First-principles data

monoclinic Ag3NpSe4 (C2/m, No. 12), Mössbauer hyperfine parameters of 237Np by r2SCAN meta-GGA -> Np isomer shift relative to NpAl2 2 mm/s
orthorhombic CsCuNpPo3 (Cmcm, No. 63), Mössbauer hyperfine parameters of 237Np by r2SCAN+rVV10 -> Np isomer shift relative to NpAl2 9 mm/s
BaNp2N4 (Fd-3m), 237Np Mössbauer spectrum by r2SCAN meta-GGA -> Np isomer shift relative to NpAl2 -26 mm/s
Cd2PaNpO8 (Cmmm), 237Np Mössbauer spectrum by r2SCAN meta-GGA -> Np isomer shift relative to NpAl2 -78 mm/s, electric quadrupole interaction parameter eQV_zz for neptunium -163.01 mm/s, main component V_zz of the EFG tensor at Np -83.3 ×10²¹ V/m², asymmetry parameter of the electric field gradient at Np 0.02